Computed values

Q: What does r2SCAN+SOC give for Nb_Zr in Zr4CoAg [P4/mcc, #124] (1 in 16)?
A: The substitution energy E_sub is 0.45 eV.

Q: What does PET-MAD-S 1.6 (machine-learned potential) give for Sb_Ti in γ-CuTi-type TiAg (1 in 16)?
A: The substitution energy E_sub is -0.15 eV.